Calculated properties

According to rev-vdW-DF2, Hf3Te2S4 (#164) has a volumetric mass density of 6.96 g cm⁻³ and an electronic DOS g(EF) of 0.24 per eV per atom.
At the r2SCAN level, Th7Al13 (#174) shows an E_f of -0.42 eV/atom.
According to r2SCAN, double perovskite Cs2KInF6 has a mean atomic volume of 19.9 A^3/atom.
According to r2SCAN, ZrTc2 (P63/mmc) has a calculated energy gap of 0.00 eV. Experiment gives it a band gap of 0 eV (C14, a metal, no gap).
According to PBE, LaRh3CdS2 (R-3m) has a mean atomic volume of 19.9 A^3/atom.
At the derived from spin-polarised G0W0 from HSE06 level, MnGeO4 (#109) (start: HSE06) shows a band gap increase from HSE06 to G0W0 of 0.20 eV.
At the G0W0 from r2SCAN level, GeSi2O6 (#15) shows a smallest direct quasiparticle gap from G0W0 on top of r2SCAN of 8.63 eV and an energy difference between the lowest direct and fundamental quasiparticle gaps (G₀W₀, r²SCAN starting point) of 0.05 eV.
At the r2SCAN level, Ca4OCl6 (#186) shows a mean atomic volume of 22.1 A^3/atom.